Computed values

At the r2SCAN level, RhW (011) (Pmma) shows a vacuum work function of 4.6 eV.

At the r2SCAN+rVV10 level, NdCo4Sn6 (I-42m) shows a modulus of elasticity in shear of 54 GPa and a Young's modulus (Y) of 140 GPa.

At the r2SCAN+rVV10 level, Sc2NiSi (Amm2) shows a total magnetic moment per atom of 0.0 μB per atom.

According to r2SCAN, MgAu2Ga (P63/mmc) has a bulk elastic modulus of 107 GPa.

According to r2SCAN, TaLaBa₂O₆ (C2/m) has a ΔE_f of -3.4 eV/atom.

According to r2SCAN, the (101) surface of Lu12BiSb3O28 (C2/m) has a γ_surf of 1.0 J m-2.

At the r2SCAN level, strontium zinc oxide (SrZnO₂) (P3₁21) shows a modulus of elasticity in shear of 33 GPa and a Young's modulus (Y) of 89 GPa.

At the r2SCAN level, the (021) surface plane of lithium zirconate (Li₂ZrO₃) (C2/m) shows a γ_surf of 0.9 J m-2.